Calculated properties

[TM] hexagonal V4N2PAs (P-6m2): formation enthalpy = -0.9 eV atom⁻¹
[DFT (r2SCAN)] Cd2Mg2S3Te (R3m): formation enthalpy = -1.1 eV atom⁻¹